Relaxed structures from a DFT study of these cases:
- cleavage on the (210) plane of ZrN (Fm-3m)
- the (210) surface of ZrN (Fm-3m)

They can include metastable forms, forms that only their symmetry keeps from distorting, and reference structures, such as a clean host or a free molecule. Many lattices were held, and may come from another functional. Learned potentials proposed many of the starting structures, and made any amorphous part.

A slab (15 N and 15 Zr atoms), relaxed in r2SCAN with the first 6 atoms held:
30
Lattice="4.5861 0 0 2.293 5.1274 0 0 0 26.9" pbc="T T F"
Zr 2.293 1.025 12.403
N 4.586 1.025 12.403
N 2.293 3.076 13.428
Zr 4.586 3.076 13.428
Zr 0 0 14.454
N 2.293 0 14.454
N 2.293 4.209 6.288
Zr 4.586 4.187 6.406
N 2.293 0.935 7.287
Zr 4.586 0.947 7.365
Zr 2.293 2.973 8.181
N 4.586 3.09 8.276
N 2.293 5.103 9.317
Zr 4.586 5.086 9.364
N 2.293 2.044 10.327
Zr 4.586 2.081 10.317
Zr 2.293 4.089 11.404
N 4.586 4.095 11.403
Zr 2.293 2.063 15.453
N 4.586 2.057 15.454
N 2.293 4.108 16.529
Zr 4.586 4.071 16.54
N 2.293 1.049 17.54
Zr 4.586 1.067 17.493
N 4.586 3.063 18.581
Zr 2.293 3.179 18.676
Zr 2.293 0.078 19.492
N 4.586 0.09 19.57
Zr 4.586 1.965 20.45
N 2.293 1.944 20.568

A slab (30 N and 30 Zr atoms), relaxed in r2SCAN with the first 12 atoms held:
60
Lattice="4.5861 0 0 0 10.2547 0 0 0 26.9" pbc="T T F"
N 0 1.025 12.403
Zr 2.293 1.025 12.403
Zr 0 6.153 12.403
N 2.293 6.153 12.403
Zr 0 3.076 13.428
N 2.293 3.076 13.428
N 0 8.204 13.428
Zr 2.293 8.204 13.428
Zr 0 0 14.454
N 2.293 0 14.454
N 0 5.127 14.454
Zr 2.293 5.127 14.454
N 2.293 4.204 6.292
N 0 9.332 6.292
Zr 0 4.185 6.411
Zr 2.293 9.312 6.411
N 2.293 0.935 7.285
N 0 6.063 7.285
Zr 0 0.942 7.369
Zr 2.293 6.069 7.369
Zr 2.293 2.968 8.185
Zr 0 8.096 8.185
N 0 3.09 8.279
N 2.293 8.218 8.279
N 2.293 5.106 9.319
N 0 10.233 9.319
Zr 0 5.092 9.372
Zr 2.293 10.219 9.372
N 2.293 2.049 10.33
Zr 0 2.085 10.324
N 0 7.176 10.33
Zr 2.293 7.212 10.324
N 0 4.093 11.407
Zr 2.293 4.094 11.402
Zr 0 9.222 11.402
N 2.293 9.22 11.407
N 0 2.06 15.45
Zr 2.293 2.058 15.455
Zr 0 7.186 15.455
N 2.293 7.188 15.45
Zr 0 4.068 16.533
N 2.293 4.104 16.527
N 0 9.232 16.527
Zr 2.293 9.195 16.533
N 2.293 1.047 17.538
Zr 0 1.061 17.485
N 0 6.175 17.538
Zr 2.293 6.188 17.485
N 0 3.062 18.578
N 2.293 8.19 18.578
Zr 2.293 3.185 18.672
Zr 0 8.312 18.672
Zr 2.293 0.083 19.488
Zr 0 5.211 19.488
N 0 0.09 19.571
N 2.293 5.218 19.571
Zr 0 1.968 20.446
Zr 2.293 7.095 20.446
N 2.293 1.948 20.565
N 0 7.076 20.565

A slab (30 N and 30 Zr atoms), relaxed in r2SCAN with the first 12 atoms held:
60
Lattice="4.5861 0 0 0 10.2547 0 0 0 28.9" pbc="T T F"
Zr 0 3.076 13.428
N 2.293 3.076 13.428
N 0 8.204 13.428
Zr 2.293 8.204 13.428
Zr 0 0 14.454
N 2.293 0 14.454
N 0 5.127 14.454
Zr 2.293 5.127 14.454
N 0 2.051 15.479
Zr 2.293 2.051 15.479
Zr 0 7.178 15.479
N 2.293 7.178 15.479
N 2.293 4.236 6.343
Zr 0 4.28 6.474
N 0 6.232 7.216
Zr 2.293 6.195 7.432
N 0 3.129 8.225
N 2.293 8.285 8.245
Zr 2.293 3.177 8.293
Zr 0 8.152 8.417
N 2.293 5.113 9.332
Zr 0 5.18 9.358
N 0 10.195 9.353
Zr 2.293 10.158 9.352
Zr 0 2.028 10.162
N 2.293 2.049 10.327
N 0 7.233 10.392
Zr 2.293 7.175 10.388
N 0 4.063 11.376
Zr 2.293 4.09 11.363
Zr 0 9.25 11.436
N 2.293 9.257 11.358
Zr 2.293 1.043 12.358
N 0 1.059 12.352
N 2.293 6.138 12.414
Zr 0 6.163 12.401
Zr 0 4.091 16.507
N 2.293 4.117 16.494
N 0 9.196 16.556
Zr 2.293 9.212 16.55
Zr 0 1.005 17.472
N 0 6.191 17.532
Zr 2.293 6.165 17.545
N 2.293 0.997 17.55
N 0 3.022 18.516
Zr 2.293 3.079 18.52
N 2.293 8.206 18.581
Zr 0 8.226 18.746
Zr 0 5.074 19.55
N 0 0.059 19.555
Zr 2.293 0.096 19.556
N 2.293 5.142 19.576
Zr 0 2.102 20.491
Zr 2.293 7.077 20.615
N 2.293 1.97 20.663
N 0 7.126 20.683
Zr 2.293 4.059 21.476
N 0 4.023 21.692
Zr 0 5.975 22.434
N 2.293 6.018 22.565

A slab (30 N and 30 Zr atoms, net moment 1.3 μB), relaxed in r2SCAN with the first 12 atoms held:
60
Lattice="4.5861 0 0 0 10.2547 0 0 0 28.9" pbc="T T F"
Zr 0 3.076 13.428
N 2.293 3.076 13.428
N 0 8.204 13.428
Zr 2.293 8.204 13.428
Zr 0 0 14.454
N 2.293 0 14.454
N 0 5.127 14.454
Zr 2.293 5.127 14.454
N 0 2.051 15.479
Zr 2.293 2.051 15.479
Zr 0 7.178 15.479
N 2.293 7.178 15.479
N 2.293 4.234 6.349
Zr 0 4.274 6.478
N 0 6.223 7.229
Zr 2.293 6.189 7.438
N 0 3.141 8.238
Zr 2.293 3.15 8.283
N 2.293 8.281 8.256
Zr 0 8.158 8.415
N 2.293 5.118 9.332
Zr 2.293 10.179 9.325
Zr 0 5.178 9.368
N 0 10.199 9.36
Zr 0 2.034 10.182
N 2.293 2.047 10.323
N 0 7.237 10.388
Zr 2.293 7.183 10.392
N 0 4.069 11.38
Zr 2.293 4.098 11.364
Zr 0 9.254 11.433
N 2.293 9.259 11.351
Zr 2.293 1.042 12.367
N 0 1.059 12.355
N 2.293 6.14 12.419
Zr 0 6.168 12.401
Zr 0 4.087 16.507
N 2.293 4.115 16.489
Zr 2.293 9.213 16.541
N 0 9.196 16.553
Zr 0 1 17.475
N 0 6.186 17.528
Zr 2.293 6.156 17.544
N 2.293 0.995 17.556
N 0 3.018 18.52
Zr 2.293 3.071 18.516
N 2.293 8.207 18.585
Zr 0 8.22 18.726
N 0 0.056 19.548
Zr 0 5.076 19.539
Zr 2.293 0.075 19.582
N 2.293 5.136 19.576
Zr 0 2.097 20.493
Zr 2.293 7.105 20.625
N 2.293 1.974 20.652
N 0 7.113 20.67
Zr 2.293 4.066 21.47
N 0 4.031 21.679
Zr 0 5.981 22.429
N 2.293 6.021 22.559
